| crystal | symmetry | functional | remark | E_mix (ref. Cu5Al and Ag5Al, both P2/m) [meV atom⁻¹] |
|---|---|---|---|---|
| monoclinic Cu4AgAl | Pm, monoclinic | LDA | doubtful: it includes the strain energy of another functional's geometry | 39.96 |
| monoclinic Cu2Ag3Al | P2/m, monoclinic | GGA-PBE | doubtful: the cell and its end members may not have kept one structure | 80.88 |